Computed values

compound	symmetry	theory	result
Y2PdAu	P21/m	r²SCAN	states at Fermi level with spin-orbit coupling 0.54 per eV per atom
monoclinic Bi2(SeO4)(TeO3)2	C2/c	r²SCAN shifted to the HSE06 gap	refractive index at 589 nm (at 7° from a) 2.05; refractive index at 589 nm (along b) 2.09; refractive index at 589 nm (nearly perpendicular to the ab plane) 2.17
rhombohedral Mg2Ir3Sn2	R-3m	r²SCAN	permittivity at 633 nm (ε1) 0.89; permittivity at 633 nm (ε2) 18
triclinic C24H26N4Ni2O16	P-1	r²SCAN+rVV10	elastic constant (C44) 9.4 GPa; elastic constant (C55) 12.4 GPa; elastic constant (C66) 7.2 GPa; elastic constant (C14) -7.2 GPa; elastic constant (C15) 12.3 GPa; elastic constant (C16) -9.0 GPa
orthorhombic MnPaSe3	Cmcm	r²SCAN shifted to the HSE06 gap	theoretical onset above band gap 0.20 eV; onset of direct absorption at 10 per μm 1.27 eV; direct absorption at 589 nm 5.8 per μm; efficiency of an ideal solar cell 0.5 μm thick by direct absorption 25.9 %
tetragonal Sc4CoRh3	P4/mmm	r²SCAN	resistivity times mean free path along worst axis 24.2 ×10⁻¹⁶ Ω m²; spin polarisation of current 22 %
tetragonal FePt12Al3	P4/mmm	r²SCAN	energy of formation -0.61 eV/atom
orthorhombic CsTmZnTe3	Cmcm	r²SCAN+rVV10	band centre from the valence band top (filled shells, Te 5s) -10.70 eV; electrons per atom (filled shells, Te 5p) 4.9; band centre from the valence band top (filled shells, Te 5p) -2.01 eV